First-principles data

* Cu adatom at a close-packed step on Cu(100) with In at alternate step-edge sites: PBEsol (remark: the adatom is metastable, as it's lower once it enters or rearranges the surface; the added element's arrangement is assumed) adsorption energy difference between the foot of the step and the terrace (step minus terrace, negative if the step is favored) -0.472 eV